Computed values

reaction CCHCH(O)CHCC* + O* → CCHCH(O)CCC* + OH* on the Ru(10-11) surface / RPBE//rev-vdW-DF2 (remark: not checked against measurements) / reaction energy at infinite separation of the adsorbed species 0.90 eV